Simulation summary

tetragonal CoMnAs [P4/nmm, no. 129], +2% biaxial strain in the (001) plane; DFT-PBEsol; total magnetic moment per atom 1.05 Bohr magnetons per atom
trigonal ordered Mg<sub>0.25</sub>Cd<sub>0.25</sub>Zn<sub>0.5</sub>S [P3m1, no. 156], -1.5% uniaxial strain along [0001]; PBEsol+D3(BJ); computed minimum direct band gap 1.635 eV
orthorhombic SnPdAg<sub>2</sub> [Pmmn, no. 59]; DFT-PBE; DOS within ~0.2 eV of E<sub>F</sub> 0.355 states/eV per atom
monoclinic TiSc<sub>2</sub>SiO<sub>7</sub> [Cm, no. 8], -2.4% biaxial strain in the (001) plane; DFT-PBE; computed minimum direct band gap 4.072 eV
trigonal SnSi<sub>5</sub>C<sub>6</sub> [P3m1, no. 156], -0.8% biaxial strain in the (0001) plane; PET-OMat-S (machine-learned potential); strain energy 2.211 meV/atom; average in-plane stress (tensile positive) -3.939 GPa
BiSb<sub>3</sub>Se<sub>6</sub>, nanosheet, +2.25% biaxial strain in its plane; HSE06@PBE; ionization potential (IP) 5.83 eV
2H delafossite GaCuO<sub>2</sub>; DFT (r2SCAN); lowest zone-centre optic mode frequency (negative when imaginary) 52.93 cm⁻¹; average electronic part of the relative permittivity 5.472; directionally averaged long-wavelength refractive index 2.339
monoclinic AlIn<sub>2</sub>As<sub>3</sub> [Pm, no. 6]; DFT-PBEsol (remark: doubtful: the gap is so narrow that the bands may be inverted); hole effective mass m<sub>h</sub>* harmonically averaged over directions 0.053 mₑ
orthorhombic PbSnGe<sub>2</sub> [Pmm2, no. 25]; DFT-PBEsol; DOS within ~0.2 eV of E<sub>F</sub> 0.479 states/eV per atom; average Fermi velocity 9.104 10⁵ m/s
Ta2WTiO8 [Pm]; DFT (LDA); DOS within ~0.4 eV of E<sub>F</sub> 0.476 states/eV per atom
trigonal LuLaO<sub>3</sub> [P3m1, no. 156], +1% biaxial strain in the (0001) plane; DFT-PBEsol; lowest zone-centre optic mode frequency (negative when imaginary) 99.07 cm⁻¹; average electronic part of the relative permittivity 4.785; directionally averaged long-wavelength refractive index 2.188; double refraction (n<sub>e</sub> − n<sub>o</sub>) -0.027
orthorhombic Sn<sub>2</sub>PbSrO<sub>6</sub> [Amm2, no. 38], -1.5% uniaxial strain along [010]; DFT-PBE; strain energy 1.946 meV/atom; stress along the uniaxial loading direction (positive for tension) -2.819 GPa